Simulation summary

abstraction IrCl3(g) + H(g) → IrCl2(g) + HCl(g) by PBE0-D3(BJ)//ωB97X-D3(BJ) (remark: the same calculation in ωB97M-V missed its lab check on activation energies; strong spin-orbit coupling is left out) -> activation enthalpy at 298 K (from separated reactants, quartet path) -161.8 kJ/mol
the gas-phase reaction SiH3(nBu) → SiH4 + C4H8, C4H8: 1-butene by ωB97M-V//PBE0-D3(BJ) (remark: not checked against measurements) -> activation enthalpy at 298 K (one step) 309.0 kJ/mol, Gibbs energy of activation at 298 K and 1 bar (one step) 313 kJ/mol, Gibbs energy of activation at 500 K and 1 bar (one step) 314 kJ/mol, Gibbs energy of activation at 700 K and 1 bar (one step) 316 kJ/mol
gas-phase reaction Bi(OiPr)3 → BiH(OiPr)2 + Me2CO by CCSD(T)//PBE0-D3(BJ) (remark: not checked against measurements) -> activation enthalpy at 298 K (one step) 153.5 kJ/mol
the gas-phase reaction Zn(OEt)2 + NH3 → Zn(NH2)(OEt) + EtOH by CCSD(T)//PBE0-D3(BJ) (remark: not checked against measurements; the saddle lies below the separated products; the reactants first form a complex; the barrier from the reactants' complex may be much higher) -> activation enthalpy at 298 K (one step, from separated reactants) -11.4 kJ/mol
gas-phase formation of WOCl$_{3}$I and HCl from WOCl$_{4}$ and HI by protonolysis by CCSD(T)//ωB97X-D3(BJ) (remark: the same calculation in ωB97M-V missed its lab check on activation energies; its basis overbinds saddles with such heavy atoms, so the barrier is probably too low) -> activation enthalpy at 298 K (from separated reactants, singlet path) 39.9 kJ/mol
gas-phase formation of SnCl$_{3}$I and HCl from SnCl$_{4}$ and HI by protonolysis by PBE0-D3(BJ)//ωB97X-D3(BJ) (remark: the same calculation in ωB97M-V missed its lab check on activation energies) -> activation enthalpy at 298 K (from separated reactants, singlet path) 53.8 kJ/mol
the gas-phase abstraction SiH2I2 + SiH3 → SiH2I + SiH3I by PW6B95-D3(BJ)//ωB97X-D3(BJ) (remark: the same calculation in ωB97M-V missed its lab check on activation energies) -> activation enthalpy at 298 K (from separated reactants, doublet path) 6.0 kJ/mol
gas-phase formation of W(CH$_{3}$O)Cl$_{4}$ and HCl from WCl$_{5}$ and CH$_{3}$OH by protonolysis by r2SCAN-D4//ωB97X-D3(BJ) (remark: the same calculation in ωB97M-V missed its lab check on activation energies; strong spin-orbit coupling is left out) -> activation enthalpy at 298 K (from separated reactants, doublet path) -23.1 kJ/mol
homogeneous gas reaction in which SiCl(CH$_{3}$)$_{3}$ and Si$_{2}$H$_{6}$ swap ligands to yield SiHCl(CH$_{3}$)$_{2}$ and CH$_{3}$SiH$_{2}$SiH$_{3}$ by r2SCAN-D4//ωB97X-D3(BJ) (remark: not checked against measurements) -> activation enthalpy at 298 K (from separated reactants, singlet path) 267.7 kJ/mol
gas-phase reaction SiBr(CH3)3 → Si(CH2)(CH3)2 + HBr by PBE0-D3(BJ) (remark: the same calculation in ωB97M-V missed its lab check on main-group barriers; the saddle lies below the separated products) -> activation enthalpy at 298 K (one step) 288.4 kJ/mol, activation entropy at 298 K and 1 bar (one step) 19 J/(mol K)
gas-phase reaction Si(NMe2)4 + NH3 → Si(NH2)(NMe2)3 + HNMe2 by PBE0-D3(BJ) (remark: not checked against measurements; the barrier from the reactants' complex may be much higher) -> activation enthalpy at 298 K (one step, from separated reactants) 142.3 kJ/mol, activation entropy at 298 K and 1 bar (one step, from separated reactants) -163 J/(mol K)
gas-phase silylation reaction MoOCl$_{3}$ + Si$_{2}$H$_{6}$ → MoO(SiH$_{3}$)Cl$_{2}$ + SiH$_{3}$Cl by PBE0-D3(BJ)//ωB97X-D3(BJ) (remark: not checked against measurements) -> activation enthalpy at 298 K (from separated reactants, doublet path) 74.3 kJ/mol